a learned potential, harmonic, on a structure that the potential relaxed and DFT didn't gives orthorhombic AlAgCs2C6 in Imm2 a lowest Γ-point optical phonon frequency from a machine-learned potential (negative if imaginary) of 39 cm-1, an ω_max(Γ) (MLIP, no LO-TO splitting) of 2020 cm-1, a lowest cell-doubling zone-boundary phonon frequency (MLIP, imaginary modes shown as negative) of 10 cm-1, a frequency of the most unstable phonon mode with a machine-learned interatomic potential (negative, or 0 if all modes are stable) of 0 cm-1, a maximum phonon frequency (machine-learning potential) of 2022 cm-1 and a ⟨ω_ph⟩ (ML potential) of 423 cm-1.
a learned potential, harmonic, on a structure that the potential relaxed and DFT didn't gives trigonal Al2K2As2O7 in P-3m1 a lowest Γ-point optical phonon frequency from a machine-learned potential (negative if imaginary) of 56 cm-1, an ω_max(Γ) (MLIP, no LO-TO splitting) of 1073 cm-1, a lowest cell-doubling zone-boundary phonon frequency (MLIP, imaginary modes shown as negative) of 34 cm-1, a frequency of the most unstable phonon mode with a machine-learned interatomic potential (negative, or 0 if all modes are stable) of 0 cm-1, a maximum phonon frequency (machine-learning potential) of 1100 cm-1 and a ⟨ω_ph⟩ (ML potential) of 384 cm-1.
PET-MAD, harmonic (on a structure that the potential relaxed and DFT didn't) gives RbK5O3 in R-3m a lowest Γ-point optical phonon frequency from a machine-learned potential (negative if imaginary) of 26 cm-1, an ω_max(Γ) (MLIP, no LO-TO splitting) of 308 cm-1, a lowest cell-doubling zone-boundary phonon frequency (MLIP, imaginary modes shown as negative) of 11 cm-1, a frequency of the most unstable phonon mode with a machine-learned interatomic potential (negative, or 0 if all modes are stable) of 0 cm-1, a maximum phonon frequency (machine-learning potential) of 311 cm-1 and a ⟨ω_ph⟩ (ML potential) of 158 cm-1.
a learned potential, harmonic, on a structure that the potential relaxed and DFT didn't gives monoclinic C7H12N2Cl2 in C2/m a lowest Γ-point optical phonon frequency from a machine-learned potential (negative if imaginary) of -21 cm-1, an ω_max(Γ) (MLIP, no LO-TO splitting) of 3174 cm-1, a lowest cell-doubling zone-boundary phonon frequency (MLIP, imaginary modes shown as negative) of -38 cm-1, a frequency of the most unstable phonon mode with a machine-learned interatomic potential (negative, or 0 if all modes are stable) of -38 cm-1 and a maximum phonon frequency (machine-learning potential) of 3174 cm-1.